First-principles data

Al1 As2 In2 P1 in P-3m1 was studied in TASK, where its average DOS within approximately ±0.4 eV of the Fermi level equals 0.374 states/eV per atom.
Within DFT-PBEsol, the (110) surface of WFe2Al in P4/mmm (4.0 Å film) is found to have a surface energy γ of 2.63 J m-2.
The Nb_Si defect in copper metasilicate in Pmma (with 25% niobium) was studied in DFT (r2SCAN) (remark: not the ground state), where its total magnetic moment per cell equals 3 Bohr magnetons and its largest atomic spin magnetic moment equals 0.559 Bohr magnetons.
Within HSEsol, the neutral V_Cu defect in Ag1 Cl4 Cu2 in P-42m (28-atom host supercell) is found to have a total magnetic moment per cell of 5 Bohr magnetons.
Within PET-OMat-S (machine-learned potential), Al8 Pt7 Ru1 in Pm-3m is found to have an enthalpy of formation of -0.92 eV/atom.
Bi1 O3 Sr1 in R3 was studied in DFT-PBEsol, where its electron band mass equals 2.29 m_0.
K at the Rb position in Rb2LiAlH6 in Fm-3m (1 in 8) was studied in hybrid DFT (HSE06), where its energy of substitution equals -0.14 eV.
Within DFT-PBEsol, the (110) surface of Ta5VMo4 in P4/mmm (6.8 Å film) is found to have a vacuum work function of 4.79 eV.